formula	space group	theory	result
Sc4AsTe4	C2/m	r2SCAN+rVV10	unscreened Drude ħω_p 2.62 eV; minimum unscreened plasma energy over polarizations 2.15 eV; position of the lowest plasmon resonance 0.86 eV; width of the transparent region above the plasmon frequency 0.20 eV; solar absorptivity of the opaque material 64 %; luminous transmittance of a 10 nm thick film 37 %
Hf₂CoCu	Fm-3m, #225	r2SCAN meta-GGA	imaginary dielectric function ε2 (interband only) at 0.5 eV 29; imaginary dielectric function ε2 (interband only) at 0.75 eV 41; imaginary dielectric function ε2 (interband only) at 1 eV 32; imaginary dielectric function ε2 (interband only) at 1.25 eV 24; imaginary dielectric function ε2 (interband only) at 1.5 eV 16; imaginary dielectric function ε2 (interband only) at 2 eV 18
Ba2MgIn3Sn4	P-4m2	r2SCAN meta-GGA	shortest In–Sn distance 2.85 Å; shortest Mg–Sn distance 2.98 Å; shortest Ba–Sn distance 3.82 Å
La2Ni3Ga6	P-62m	r2SCAN meta-GGA	per-atom electron population of the occupied Ga(4s) states 1.1; mean energy of the filled gallium 4s states measured from the Fermi level -6.23 eV; per-atom electron population of the occupied Ga(4p) states 2.1; mean energy of the filled gallium 4p states measured from the Fermi level -3.12 eV